First-principles data

Q: What does HSE06@PBE give for cubic Na3OCl in Pm-3m (+1.5% biaxial strain in the (001) plane, other dimensions held)?
A: The calculated min. direct gap is 3.618 eV.